Computed values

compound; space group; system; functional; remark; result
carbon (C); Fd-3m; Ti_C defect, charge -1, spin 1/2, about D2d symmetry, nucleus: Ti with 12 C at 1.85 to 2.58 Å, part of the defect and with the most spin; DFT-HSE06; not checked against measurements; "⁴⁷Ti quadrupolar coupling constant 26.2 MHz; η 0.00"
gaseous SiOBr2⁻; -; doublet, anion of: dibromooxosilicon; ωB97X-D3(BJ); -; "r(Si-O) 1.540 Å; Si–Br distance (center to ligand) 2.337 Å; angle Br-Si-Br 101 deg; ∠Br–Si–O 115 deg"
O₂ as a molecular interstitial in an amorphous oxide with cation composition In:Ga = 1:2; -; charge -2, as a peroxide ion, with O bonded to Ga at 1.98 Å, In at 2.19 Å, and O bonded to In at 2.19 Å, In at 2.20 Å; DFT-r2SCAN; a learned potential made the glass; "O–O bond distance 1.479 Å; maximum harmonic wavenumber ν̃_max of the defect atoms, host held fixed 869 cm^-1; Bader charge averaged over those O atoms -0.70 e"
ceria (CeO2); Fm-3m; Ba on Ce's site, with the pure elements as reservoirs; DFT-HSE06; "a hybrid suits this metal reservoir poorly; not checked against measurements"; "defect formation energy with EF halfway between the VBM and CBM 6.79 eV; most stable charge state with the Fermi level at midgap -2 e; energy of formation for net charge +2 with the electron chemical potential at the VBM 5.25 eV; energy of formation for net charge 0 with the electron chemical potential at the VBM 7.64 eV; energy of formation for net charge -2 with the electron chemical potential at the VBM 10.42 eV"